MgScIrNi(110) slab (F-43m), d_slab = 4.4 Å by r2SCAN+rVV10 → electronic density of states near the Fermi level (within about 0.2 eV) 0.420 states/eV per atom
Cu2PtC6N8H6 (P-3m1), neutral H monovacancy, cell size N_atoms = 69 by rVV10 → cell spin magnetic moment 1 μ_B, largest local spin magnetic moment μ_spin 0.388 μ_B